r²SCAN on r²SCAN+rVV10 geometries predicts that an O atom (bonded to H and C; donating an H bond to O) of intact adsorbed acetic acid on hydroxylated hexagonal La2O3(0001) surface at a coverage of 10.0 OH nm⁻² (coverage 0.83 × 10¹⁴ cm⁻²) (remark: one of several forms of this termination; the surface is metastable, as it has a lower form; at best metastable, as a reacted form is lower; a bond of the surface opens) has a Q_Bader of O (ground state) of -1.29 e.